Within GLLB-SC, tetragonal CdP2 (I4122) is found to have a hole mass (harmonic mean over directions) of 0.544 m_e.
CuZn2GaS4 (I-42m) was studied in DFT-PBEsol, where its hole mass (harmonic mean over directions) equals 0.403 m_e.
Within mBJ, cubic BaLaLiO6Te (F-43m) (at 4 GPa) (remark: doubtful) is found to have a hole mass (harmonic mean over directions) of 1.553 m_e.
Within DFT-PBEsol, monoclinic Sb4Si2Sr3 (C2/c) is found to have a hole mass (harmonic mean over directions) of 0.276 m_e, a shear modulus (Hill average) of 22.05 GPa, a Young's modulus (Hill average) of 54.95 GPa, a Poisson's ratio (Hill average) of 0.246 and a longitudinal speed of sound in a polycrystal of 3.728 km/s.
cubic SeSr (Fm-3m) (+2.4% shear strain between [001] and [110]) was studied in DFT-PBEsol, where its hole mass (harmonic mean over directions) equals 0.394 m_e.
tetragonal HfO6Pb2Ti (P4mm) (+1% biaxial strain in the (001) plane) was studied in SCAN, where its hole mass (harmonic mean over directions) equals 0.554 m_e, its energy relative to the unstrained cell equals 2.028 meV/atom and its mean in-plane stress, positive in tension equals 2.560 GPa.
ilmenite-type MgSnO3 (R-3) (at 2.5 GPa) was studied in DFT-r2SCAN, where its hole mass (harmonic mean over directions) equals 1.863 m_e.
Zn4Ta2O9 (P-3c1) (-1.5% biaxial strain in the (0001) plane) was studied in DFT (LDA), where its hole mass (harmonic mean over directions) equals 1.448 m_e, its energy relative to the unstrained cell equals 5.657 meV/atom and its mean in-plane stress, positive in tension equals -5.492 GPa.
tetragonal La2Na2O10Si3 (I4/mmm) (-0.8% biaxial strain in the (001) plane) was studied in DFT-PBEsol, where its hole mass (harmonic mean over directions) equals 1.288 m_e, its energy relative to the unstrained cell equals 1.530 meV/atom and its mean in-plane stress, positive in tension equals -2.934 GPa.
Within mBJ, cubic N8SiTi5 (F-43m) (-2% biaxial strain in the (001) plane) is found to have a hole mass (harmonic mean over directions) of 0.806 m_e.
Within DFT-PBEsol, Zn3S2Se (I-4m2) (-1% biaxial strain in the (001) plane) is found to have a hole mass (harmonic mean over directions) of 0.312 m_e, an energy relative to the unstrained cell of 1.376 meV/atom and a mean in-plane stress, positive in tension of -0.895 GPa.
A 2D sheet of SSeW was studied in GFN1-xTB (tight binding), where its hole mass (harmonic mean over directions) equals 0.729 m_e.